Crystal  Space group  Method  Remark  Energy relative to the composition-weighted average of CoAg and CoPd in their R-3m forms [meV atom⁻¹]
Co4Ag3Pd  R-3m  WC  doubtful: it includes the strain energy of another functional's geometry  7.951